{"compound": "Al4NP2Sb", "space_group": "No. 25", "method": "HSE06", "remark": "doubtful: it includes the strain energy of another functional's geometry", "formation energy from the elements [eV/atom]": -0.50}
{"compound": "SnHg2ZnTe4", "space_group": "No. 160", "method": "LDA", "remark": "doubtful: it includes the strain energy of another functional's geometry", "formation energy from the elements [eV/atom]": -0.15}
{"compound": "Fe4PdAl5", "space_group": "No. 123", "method": "PET-OMat-S (machine-learned potential)", "formation energy from the elements [eV/atom]": -0.45}
{"compound": "Mg2ScMoO6", "space_group": "No. 12", "method": "PBEsol", "formation energy from the elements [eV/atom]": -2.64}
{"compound": "RuPt2CoGe2", "space_group": "No. 187", "method": "PBEsol", "formation energy from the elements [eV/atom]": -0.17}
{"compound": "Hg2Zn2S3Te", "space_group": "No. 160", "method": "r2SCAN", "formation energy from the elements [eV/atom]": -0.47}
{"compound": "TlAu2PO4", "space_group": "I-42m", "method": "SevenNet-0 (machine-learned potential)", "formation energy from the elements [eV/atom]": -0.98}
{"compound": "Ba2ZrSnS6", "space_group": "Pmn21", "method": "LAK", "remark": "doubtful: it includes the strain energy of another functional's geometry", "formation energy from the elements [eV/atom]": -1.70}
{"compound": "BaCrMoO6", "space_group": "No. 8", "method": "PBEsol", "formation energy from the elements [eV/atom]": -2.21}
{"compound": "Nb4TaC4", "space_group": "No. 87", "method": "r2SCAN-L", "remark": "doubtful: it includes the strain energy of another functional's geometry", "formation energy from the elements [eV/atom]": -0.67}
{"compound": "In6PAs2Sb3", "space_group": "No. 8", "method": "vdW-DF-cx", "formation energy from the elements [eV/atom]": -0.10}
{"compound": "Ti3Nb3Ir2", "space_group": "No. 25", "method": "LDA", "remark": "doubtful: it includes the strain energy of another functional's geometry", "formation energy from the elements [eV/atom]": -0.54}
{"compound": "Sr2TiNbO6", "space_group": "No. 12", "method": "LDA", "remark": "doubtful: it includes the strain energy of another functional's geometry", "formation energy from the elements [eV/atom]": -3.44}
{"compound": "La2AgPb", "space_group": "No. 225", "method": "r2SCAN+rVV10", "formation energy from the elements [eV/atom]": -0.53}
{"compound": "CaMnWO6", "space_group": "No. 149", "method": "BEEF-vdW", "formation energy from the elements [eV/atom]": -2.35}
{"compound": "Mo2STe3", "space_group": "No. 156", "system": "P3m1 order with 18% unlike pairs", "method": "MS1", "remark": "doubtful: it includes the strain energy of another functional's geometry", "formation energy from the elements [eV/atom]": -0.37}
{"compound": "Pd3Sn", "space_group": "Fm-3m", "method": "r2SCAN", "formation energy from the elements [eV/atom]": -0.46}
{"compound": "Cs2N3I", "space_group": "P4/mbm", "method": "PBEsol", "formation energy from the elements [eV/atom]": -0.75}
{"compound": "Cu8SF6", "space_group": "No. 148", "method": "PBEsol", "formation energy from the elements [eV/atom]": -0.80}
{"compound": "Rb2NbSeCl5", "space_group": "No. 107", "method": "HSE06", "formation energy from the elements [eV/atom]": -1.63}
{"compound": "InSbS2", "space_group": "No. 12", "method": "MS2", "remark": "doubtful: it includes the strain energy of another functional's geometry", "formation energy from the elements [eV/atom]": -0.39}
{"compound": "NaLiZnSe2", "space_group": "No. 156", "method": "PBEsol", "formation energy from the elements [eV/atom]": -0.98}
{"compound": "RbNaZnO2", "space_group": "No. 15", "method": "mBEEF", "remark": "doubtful: it includes the strain energy of another functional's geometry", "formation energy from the elements [eV/atom]": -1.52}
{"compound": "Y2TaN3O", "space_group": "No. 71", "method": "HSE06", "formation energy from the elements [eV/atom]": -1.82}
{"compound": "BaAlCuTe2Se", "space_group": "No. 36", "method": "PBEsol", "formation energy from the elements [eV/atom]": -0.80}
{"compound": "Mg2Y2Rh4SnSi3", "space_group": "No. 12", "method": "PBEsol", "formation energy from the elements [eV/atom]": -0.83}
{"compound": "In7GaAs4Bi4", "space_group": "No. 6", "method": "PBEsol", "formation energy from the elements [eV/atom]": -0.03}
{"compound": "HfPo", "space_group": "No. 194", "method": "r2SCAN", "formation energy from the elements [eV/atom]": -0.04}
{"compound": "Sc4AgHg2In", "space_group": "No. 166", "method": "PBEsol", "formation energy from the elements [eV/atom]": -0.47}
{"compound": "Cd4BeS5", "space_group": "R3m", "method": "PBEsol", "formation energy from the elements [eV/atom]": -0.62}
{"compound": "La2ScAlO6", "space_group": "C2/m", "method": "HSE06", "formation energy from the elements [eV/atom]": -3.55}
{"compound": "Au5Cu4Bi", "space_group": "No. 156", "method": "HSE06", "formation energy from the elements [eV/atom]": 0.04}